hafnon (hafnium orthosilicate), silicon-site molybdenum (Mo_Si) by HSE06 → d_min(Mo–O), q = -1 1.91 Å, off-center distance of the Mo dopant, charge state -1 0.00 Å, d_min(Mo–O), q = -3 1.91 Å, off-center distance of the Mo dopant, charge state -3 0.66 Å, d_min(Mo–O), q = -4 1.91 Å, off-center distance of the Mo dopant, charge state -4 0.53 Å
Si(100)-(2×1) with every dimer capped by one OH and one H, the OH groups aligned on one side of the row, C atom (in a molecule with no bond to the surface; bonded to 2 O and C) of intact adsorbed acetic acid, θ = 0.85 nm⁻² by r2SCAN+rVV10 (remark: at best metastable, as a reacted form is lower) → shortest C–O bond length 1.22 Å, longest C–O bond length 1.32 Å, length of the C–C bond 1.50 Å, height h above the top non-H atom of the adsorbate-free slab 1.3 Å